Calculated properties

1. tungsten (110) on top of Zr-terminated strontium zirconate (010) (orthorhombic perovskite type): r²SCAN+rVV10 (remark: this method failed a lab check: a work of adhesion's change between two substrates) work of separation 1.84 J/m², work of adhesion (at most twice the metal's surface energy) 1.84 J/m², contact angle 122 degrees
2. aluminum (001) on top of titanium dioxide (101) (anatase structure): r²SCAN+rVV10 (remark: this method failed its lab check) work of separation 0.97 J/m², work of adhesion (at most twice the metal's surface energy) 0.97 J/m², contact angle 101 degrees
3. cubic silicon (100) with a rhombohedral KHoS2 (10-11) overlayer: r²SCAN+rVV10 work of separation 1.05 J/m², shortest distance across 2.21 Å, interface dipole -2.15 eV
4. R-3m HgIn(11-20) on I41/amd Mo2N(001): r²SCAN+rVV10 work of separation 2.02 J/m², shortest distance across 2.69 Å, contact potential 0.28 eV
5. cubic niobium carbide (100) with a cubic TbHg (110) overlayer: r²SCAN+rVV10 work of separation 2.21 J/m², shortest distance across 2.42 Å, contact potential -0.07 eV
6. rhombohedral barium hexafluorotitanate (01-12) with a tetragonal Nb5Ge3 (110) overlayer: r²SCAN+rVV10 (remark: this method failed a lab check: work of separation) work of separation 1.03 J/m²
7. rhombohedral ZnPtF6 (01-12) with an orthorhombic dicobalt silicide (001) overlayer: r²SCAN+rVV10 (remark: this method failed a lab check: work of separation) work of separation 1.19 J/m²
8. rock-salt protactinium nitride (110) with an α-V2C (110) overlayer: r²SCAN+rVV10 work of separation 4.12 J/m², shortest distance across 1.94 Å, contact potential 0.46 eV